Computed values

With DD-r²SCANH with spin-orbit coupling, we obtain for AgK2P (Cmcm) a theoretical band gap of 2.26 eV.
Calculations on Mg2TeO5 (Cmcm) with r2SCAN yield a theoretical band gap of 3.03 eV.